Within r2SCAN meta-GGA, monoclinic Mo2NiO7 (space group C2/c) is found to have a volume of 11.3 Å³/atom.